SevenNet-0+D3(BJ) (machine-learned potential) predicts that Ta2ZrMgO8 (Cm, #8) has a shear modulus (Hill average) of 31.85 GPa, a Young's modulus (Hill average) of 86.13 GPa, a Poisson's ratio (Hill average) of 0.352, a longitudinal speed of sound in a polycrystal of 4.596 km/s, a transverse speed of sound in a polycrystal of 2.197 km/s and an elastic Debye temperature of 315.3 K.
EAM (force field) gives AgAuCu2 (Pmm2, #25) a shear modulus (Hill average) of 33.11 GPa, a Young's modulus (Hill average) of 91.71 GPa, a Poisson's ratio (Hill average) of 0.385, a longitudinal speed of sound in a polycrystal of 3.812 km/s, a transverse speed of sound in a polycrystal of 1.649 km/s and an elastic Debye temperature of 226.3 K.
DFT-PBEsol gives NbAs (niobium monoarsenide) (I41md, #109) (constrained to the NbP lattice) a shear modulus (Hill average) of 109.2 GPa, a Young's modulus (Hill average) of 288.5 GPa, an elastic constant C11 of 416.3 GPa, an elastic constant C12 of 243.3 GPa, an elastic constant C13 of 201.8 GPa and an elastic constant C33 of 323.3 GPa.
MACE-MPA-0 (machine-learned potential) gives TiPbSr2O6 (P4/mmm, #123) a shear modulus (Hill average) of 73.83 GPa, a Young's modulus (Hill average) of 186.4 GPa, an elastic constant C11 of 250.9 GPa, an elastic constant C12 of 70.74 GPa, an elastic constant C13 of 70.17 GPa and an elastic constant C33 of 254.8 GPa.